Ag_Ga in Ga1 N1 (charge +1, spin 3/2, about C3v symmetry, nucleus: Ga with 4 N at 1.94 to 1.95 Å, 3.23 Å from the atom with the most spin, mean of 3 alike) was studied in r²SCAN on HSE06 geometries, where its quadrupole coupling eQVzz/h of ⁶⁹Ga equals 9.59 MHz and its net spin on the atom (in its Voronoi cell) equals -0.001 electrons. Within HSE06, W_Ga in monoclinic Ga2O3 (charge +1, spin 1, on the Ga site with 6 O at a mean 2.00 Å, about C1 symmetry, nucleus: Ga with 4 O at 1.82 to 1.87 Å, 3.36 Å from the atom with the most spin) is found to have a quadrupole coupling eQVzz/h of ⁶⁹Ga of 19.3 MHz, a field-gradient asymmetry η of 0.10, a net spin on the atom (in its Voronoi cell) of 0.007 electrons, a net s spin on the atom (in its PAW sphere) of 0.004 electrons, a net p spin on the atom (in its PAW sphere) of 0.004 electrons and a net d spin on the atom (in its PAW sphere) of 0.001 electrons.